Computed values

- diamond cubic Si (Fd-3m), interstitial Sc, charge 0, spin 3/2, about Td symmetry, nucleus: Si with 4 Si at 2.35 to 2.36 Å, 8.06 Å from the atom with the most spin, mean of 24 alike: DD-PBE0 on HSE06 geometries (remark: the ground state is unsure; sensitive to the k-mesh; the isotropic part lacks core polarization) isotropic ²⁹Si hyperfine parameter A_iso -4.15 MHz, b(²⁹Si) (A∥ = a + 2b) -0.06 MHz